Simulation summary

At the r2SCAN+rVV10 level, single Co atom on unsupported graphene with one V_C point defect (remark: this method missed its lab check) shows a −ΔE_ads at the most stable site, relative to the free atom of 7.18 eV, an energy at the penetration transition state, referenced to the free atom of -4.40 eV, an energy relative to bulk Co at its deepest site of -2.28 eV, a ΔE_TS for passing through the sheet (ref. bulk Co) of 0.50 eV, an energy at the global minimum site vs. adatom on the pristine sheet of -6.35 eV and an E_TS for penetration vs. adatom on the pristine sheet of -3.57 eV.
According to r2SCAN+rVV10, one Re atom on free-standing monolayer h-BN with a 21.8° tilt boundary of pentagons and heptagons, with B-B bonds (remark: this method missed its lab check; a second code binds it more weakly) has a −ΔE_ads at the most stable site, relative to the free atom of 1.33 eV and an energy at the penetration transition state, referenced to the free atom of 0.62 eV.
At the RPBE on r2SCAN+rVV10 geometries level, one Rh atom on free-standing monolayer h-BN with a six-atom hole (one ring) whose 6 rim atoms each carry one H (remark: the same calculation in r2SCAN+rVV10 missed its lab check) shows a −ΔE_ads at the most stable site, relative to the free atom of 1.51 eV, an energy at the penetration transition state, referenced to the free atom of -0.79 eV, an energy at the global minimum site vs. adatom on the pristine sheet of -0.92 eV and an E_TS for penetration vs. adatom on the pristine sheet of -0.20 eV.
According to PBEsol on rescaled r2SCAN geometries, the Si_Cu-O_i pair in Cu [Fm-3m] (supercell: 108 sites, separation: 1.67 Å, shared host neighbors: none, Cu neighbors of O: 4) (remark: not checked against measurements) has a binding energy (positive for attraction) of 0.646 eV.
At the r2SCAN+rVV10 level, Rh adatom on substrate-free graphene with a V_2 (divacancy) defect (remark: this method missed its lab check) shows a −ΔE_ads at the most stable site, relative to the free atom of 6.88 eV, an energy at the penetration transition state, referenced to the free atom of -6.18 eV, an energy relative to bulk Rh at its deepest site of -1.09 eV, a ΔE_TS for passing through the sheet (ref. bulk Rh) of -0.39 eV, an energy at the global minimum site vs. adatom on the pristine sheet of -5.49 eV and an E_TS for penetration vs. adatom on the pristine sheet of -4.79 eV.
At the RPBE on r2SCAN+rVV10 geometries level, Au/1T-PtSe2 monolayer with one upper-face Se monovacancy (one Au atom, no substrate) (remark: the same calculation in r2SCAN+rVV10 missed its lab check) shows a −ΔE_ads at the most stable site, relative to the free atom of 2.12 eV, an energy at the penetration transition state, referenced to the free atom of 0.26 eV, an energy at the global minimum site vs. adatom on the pristine sheet of -1.42 eV and an E_TS for penetration vs. adatom on the pristine sheet of 0.97 eV.
At the PBEsol on rescaled r2SCAN geometries level, the interstitial-interstitial H–N complex in Mo [Im-3m] (supercell: 108 sites, separation: 2.50 Å, shared host neighbors: 2, Mo neighbors: 4 for H, 6 for N) (remark: not checked against measurements; the interaction reaches far, so further shells and periodic images may matter) shows a binding energy (positive for attraction) of -0.002 eV.
According to r2SCAN+rVV10, one Na atom on a free-standing trigonal-prismatic (1H) WS2 monolayer with two adjacent S top-bottom pairs missing (remark: this method missed its lab check) has a −ΔE_ads at the most stable site, relative to the free atom of 2.56 eV, an energy at the penetration transition state, referenced to the free atom of 2.14 eV, an energy relative to bulk Na at its deepest site of -1.42 eV, a ΔE_TS for passing through the sheet (ref. bulk Na) of 3.28 eV, an energy at the global minimum site vs. adatom on the pristine sheet of -1.51 eV and an E_TS for penetration vs. adatom on the pristine sheet of 3.19 eV.
According to RPBE on r2SCAN+rVV10 geometries, single gold atom on free-standing graphene with a C monovacancy under a 2% biaxial tensile strain (remark: the same calculation in r2SCAN+rVV10 missed its lab check) has a −ΔE_ads at the most stable site, relative to the free atom of 2.21 eV, an energy at the penetration transition state, referenced to the free atom of 0.06 eV, an energy at the global minimum site vs. adatom on the pristine sheet of -2.41 eV and an E_TS for penetration vs. adatom on the pristine sheet of -0.14 eV.
According to r2SCAN+rVV10, one Ru atom on a free-standing trigonal-prismatic (1H) MoTe2 monolayer missing one Te atom from its upper face (remark: this method missed its lab check) has a −ΔE_ads at the most stable site, relative to the free atom of 5.58 eV, an energy at the penetration transition state, referenced to the free atom of -2.50 eV, an energy relative to bulk Ru at its deepest site of 1.09 eV, a ΔE_TS for passing through the sheet (ref. bulk Ru) of 4.18 eV, an energy at the global minimum site vs. adatom on the pristine sheet of -2.88 eV and an E_TS for penetration vs. adatom on the pristine sheet of 0.20 eV.
According to r2SCAN+rVV10, one aluminum atom on an unsupported, defect-free monolayer of GaSe (remark: this method missed its lab check; may not be converged) has a −ΔE_ads at the most stable site, relative to the free atom of 0.79 eV and an energy relative to bulk Al at its deepest site of 2.94 eV.
According to HSE06+rVV10 on r2SCAN+rVV10 geometries, one Ru atom on free-standing monolayer 1H-MoS2 with two S vacancies, one in each face and as close as they can be (remark: the same calculation in r2SCAN+rVV10 missed its lab check) has a −ΔE_ads at the most stable site, relative to the free atom of 4.55 eV, an energy at the penetration transition state, referenced to the free atom of -1.84 eV, an energy at the global minimum site vs. adatom on the pristine sheet of -2.06 eV and an E_TS for penetration vs. adatom on the pristine sheet of 0.65 eV.
At the r2SCAN+rVV10 level, lone Pd atom on a substrate-free pristine 1T-PtSe2 single layer (remark: this method missed its lab check) shows a −ΔE_ads at the most stable site, relative to the free atom of 2.71 eV and an energy relative to bulk Pd at its deepest site of 1.73 eV.
According to RPBE on r2SCAN+rVV10 geometries, one Cu atom on a free-standing trigonal-prismatic (1H) MoSe2 monolayer missing one Se atom from its upper face (remark: the same calculation in r2SCAN+rVV10 missed its lab check) has a −ΔE_ads at the most stable site, relative to the free atom of 2.36 eV, an energy at the penetration transition state, referenced to the free atom of 1.31 eV, an energy at the global minimum site vs. adatom on the pristine sheet of -1.68 eV and an E_TS for penetration vs. adatom on the pristine sheet of 1.98 eV.
According to RPBE on r2SCAN+rVV10 geometries, one Mn atom on free-standing monolayer 1H-MoSe2 with a vacancy of one Mo and all its six Se neighbours (remark: the same calculation in r2SCAN+rVV10 missed its lab check; the empty opening is metastable; a lower state that displaces an atom of the sheet isn't counted) has a −ΔE_ads at the most stable site, relative to the free atom of 4.44 eV and an energy at the global minimum site vs. adatom on the pristine sheet of -4.27 eV.
At the r2SCAN+rVV10 level, single Sc atom on a freestanding h-BN monolayer with a tetravacancy made by removing one nitrogen atom and its three nearest neighbours (remark: this method missed its lab check) shows a −ΔE_ads at the most stable site, relative to the free atom of 12.19 eV, an energy at the penetration transition state, referenced to the free atom of -12.19 eV, an energy relative to bulk Sc at its deepest site of -7.99 eV, a ΔE_TS for passing through the sheet (ref. bulk Sc) of -7.99 eV, an energy at the global minimum site vs. adatom on the pristine sheet of -11.54 eV and an E_TS for penetration vs. adatom on the pristine sheet of -11.54 eV.
According to RPBE on r2SCAN+rVV10 geometries, single Zn atom on free-standing monolayer 1H-MoS2 with a single Mo vacancy (remark: the same calculation in r2SCAN+rVV10 missed its lab check) has a −ΔE_ads at the most stable site, relative to the free atom of 2.27 eV and an energy at the global minimum site vs. adatom on the pristine sheet of -2.42 eV.
According to rev-vdW-DF2 on r2SCAN+rVV10 geometries, one Co atom on free-standing monolayer 1H-WS2 with two neighbouring empty S columns (remark: the same calculation in r2SCAN+rVV10 missed its lab check) has a −ΔE_ads at the most stable site, relative to the free atom of 3.78 eV, an energy at the penetration transition state, referenced to the free atom of -2.41 eV, an energy at the global minimum site vs. adatom on the pristine sheet of -1.27 eV and an E_TS for penetration vs. adatom on the pristine sheet of 0.09 eV.
At the PBEsol on rescaled r2SCAN geometries level, the Cu_Al–F_Al pair (with F off-center) in Al [Fm-3m] (cell with 108 lattice sites, actual separation 3.36 Å, nominal site separation 4.88 Å, 2 bridging host atoms, F 3-fold coordinated to Al) (remark: the same calculation in r2SCAN missed its lab check on indium's pairs in Cu and Ag; takes r2SCAN's k-mesh correction, which is too large for this functional; may include binding to the vacancy beside F; may not be converged with the k-mesh) shows a binding energy (positive for attraction) of 0.046 eV.
According to RPBE on r2SCAN+rVV10 geometries, an isolated Zn atom on suspended graphene with a 555-777 reconstructed double vacancy (remark: the same calculation in r2SCAN+rVV10 missed its lab check) has a −ΔE_ads at the most stable site, relative to the free atom of -0.11 eV, an energy at the penetration transition state, referenced to the free atom of 5.80 eV, an energy at the global minimum site vs. adatom on the pristine sheet of 0.01 eV and an E_TS for penetration vs. adatom on the pristine sheet of 5.70 eV.
At the RPBE on r2SCAN+rVV10 geometries level, one Ni atom on free-standing monolayer 1T-HfS2 with two S vacancies, one in each face and as close as they can be (remark: the same calculation in r2SCAN+rVV10 missed its lab check) shows a −ΔE_ads at the most stable site, relative to the free atom of 4.54 eV, an energy at the penetration transition state, referenced to the free atom of -3.12 eV, an energy at the global minimum site vs. adatom on the pristine sheet of -0.89 eV and an E_TS for penetration vs. adatom on the pristine sheet of 0.53 eV.
At the r2SCAN+rVV10 level, one Cr atom on free-standing pristine graphene, at 6% biaxial tension (remark: this method missed its lab check) shows a −ΔE_ads at the most stable site, relative to the free atom of 0.80 eV, an energy at the penetration transition state, referenced to the free atom of 2.37 eV, an energy relative to bulk Cr at its deepest site of 2.95 eV and a ΔE_TS for passing through the sheet (ref. bulk Cr) of 6.12 eV.
At the r2SCAN+rVV10 level, single Pb atom on freestanding monolayer 1H-MoS2 with one Mo and three adjacent S atoms removed from the upper face (remark: this method missed its lab check) shows a −ΔE_ads at the most stable site, relative to the free atom of 3.30 eV, an energy at the penetration transition state, referenced to the free atom of -1.53 eV, an energy relative to bulk Pb at its deepest site of -0.20 eV, a ΔE_TS for passing through the sheet (ref. bulk Pb) of 1.57 eV, an energy at the global minimum site vs. adatom on the pristine sheet of -2.19 eV and an E_TS for penetration vs. adatom on the pristine sheet of -0.41 eV.
According to HSE06+rVV10 on r2SCAN+rVV10 geometries, K/1T-ZrS2 monolayer with one upper-face S monovacancy (one K atom, no substrate) (remark: the same calculation in r2SCAN+rVV10 missed its lab check) has a −ΔE_ads at the most stable site, relative to the free atom of 2.69 eV, an energy at the penetration transition state, referenced to the free atom of 1.17 eV, an energy at the global minimum site vs. adatom on the pristine sheet of 0.15 eV and an E_TS for penetration vs. adatom on the pristine sheet of 4.01 eV.
According to RPBE on rev-vdW-DF2 geometries, one Ir atom on a free-standing trigonal-prismatic (1H) NbS2 monolayer missing one S atom from its upper face (remark: the same calculation in r2SCAN+rVV10 missed its lab check) has a −ΔE_ads at the most stable site, relative to the free atom of 5.36 eV, an energy at the penetration transition state, referenced to the free atom of -3.63 eV, an energy at the global minimum site vs. adatom on the pristine sheet of -0.66 eV and an E_TS for penetration vs. adatom on the pristine sheet of 1.08 eV.
At the RPBE on r2SCAN+rVV10 geometries level, one Sb atom on a free-standing trigonal-prismatic (1H) WSe2 monolayer with two adjacent Se top-bottom pairs missing (remark: the same calculation in r2SCAN+rVV10 missed its lab check) shows a −ΔE_ads at the most stable site, relative to the free atom of 2.29 eV, an energy at the penetration transition state, referenced to the free atom of -0.18 eV, an energy at the global minimum site vs. adatom on the pristine sheet of -2.37 eV and an E_TS for penetration vs. adatom on the pristine sheet of -0.26 eV.
At the RPBE on r2SCAN+rVV10 geometries level, single Cu atom on freestanding 1T-ZrS2 monolayer with two S vacancies at nearest sites on opposite faces (remark: the same calculation in r2SCAN+rVV10 missed its lab check; the empty opening is metastable) shows a −ΔE_ads at the most stable site, relative to the free atom of 2.75 eV, an energy at the penetration transition state, referenced to the free atom of -1.76 eV, an energy at the global minimum site vs. adatom on the pristine sheet of -0.43 eV and an E_TS for penetration vs. adatom on the pristine sheet of 0.56 eV.
At the RPBE on r2SCAN+rVV10 geometries level, one W atom on a free-standing trigonal-prismatic (1H) MoS2 monolayer with two adjacent S top-bottom pairs missing (remark: the same calculation in r2SCAN+rVV10 missed its lab check) shows a −ΔE_ads at the most stable site, relative to the free atom of 5.79 eV, an energy at the penetration transition state, referenced to the free atom of -3.58 eV, an energy at the global minimum site vs. adatom on the pristine sheet of -4.49 eV and an E_TS for penetration vs. adatom on the pristine sheet of -2.28 eV.
At the rev-vdW-DF2 on r2SCAN+rVV10 geometries level, a single Ir atom on unsupported pristine single-layer graphene at 2% equibiaxial tensile strain (remark: the same calculation in r2SCAN+rVV10 missed its lab check) shows a −ΔE_ads at the most stable site, relative to the free atom of 1.65 eV and an energy at the penetration transition state, referenced to the free atom of 4.97 eV.
According to rev-vdW-DF2 on r2SCAN+rVV10 geometries, single Au atom on free-standing monolayer 1H-MoSe2 with one Se of the top layer substituted by O (remark: the same calculation in r2SCAN+rVV10 missed its lab check) has a −ΔE_ads at the most stable site, relative to the free atom of 0.90 eV, an energy at the penetration transition state, referenced to the free atom of 2.74 eV, an energy at the global minimum site vs. adatom on the pristine sheet of 0.04 eV and an E_TS for penetration vs. adatom on the pristine sheet of 3.68 eV.
At the RPBE on r2SCAN+rVV10 geometries level, one K atom on a free-standing trigonal-prismatic (1H) WSe2 monolayer missing one Se atom from its upper face (remark: the same calculation in r2SCAN+rVV10 missed its lab check) shows a −ΔE_ads at the most stable site, relative to the free atom of 1.66 eV, an energy at the penetration transition state, referenced to the free atom of 7.01 eV, an energy at the global minimum site vs. adatom on the pristine sheet of -1.20 eV and an E_TS for penetration vs. adatom on the pristine sheet of 7.47 eV.
At the rev-vdW-DF2 on r2SCAN+rVV10 geometries level, Pt adatom on freestanding O-doped divacancy graphene with 4 O atoms substituted at the vacancy edge (remark: the same calculation in r2SCAN+rVV10 missed its lab check) shows a −ΔE_ads at the most stable site, relative to the free atom of 2.80 eV, an energy at the penetration transition state, referenced to the free atom of -0.38 eV, an energy at the global minimum site vs. adatom on the pristine sheet of -0.94 eV and an E_TS for penetration vs. adatom on the pristine sheet of 1.48 eV.